Computed values

Within r2SCAN+rVV10, the reaction Ga-O + HCl → Ga-Cl + H-O of one molecule with one Ga-O bond in amorphous phase of Ga2O3 (at one 2.01 Å bond picked as typical, with the attacked Ga bonded to 6 O, and the leaving O to 3 Ga at angles of 107° and 131° to the bond, in the product) (remark: a learned potential made the glass; other bonds change too; the molecule falls apart with no barrier) is found to have a Bader effective charge of the Ga being attacked of 1.94 e, a QTAIM charge of the leaving O atom of -1.28 e, a QTAIM charge of the molecule's Cl atom of -0.62 e and a QTAIM charge of the transferred H atom of 0.61 e.
The reaction Ga-O + HBr → Ga-Br + H-O of one molecule with one Ga-O bond in amorphous phase of InGaZnO4 (at one 1.84 Å bond picked as typical, with the attacked Ga bonded to 4 O, and the leaving O to 2 Ga and 1 Zn at angles of 118° and 122° to the bond, before the molecule comes) was studied in r2SCAN+rVV10 (remark: a learned potential made the glass), where its Bader effective charge of the Ga being attacked equals 1.86 e and its QTAIM charge of the leaving O atom equals -1.28 e.